{"compound": "tetragonal TiMo₂", "space_group": "I4/mmm", "method": "DFT (PBEsol)", "θ_D from elastic constants [K]": 442.8}
{"compound": "CuAu-ordered GaAlAs2", "space_group": "P-4m2", "method": "GFN1-xTB (tight binding)", "θ_D from elastic constants [K]": 299.8}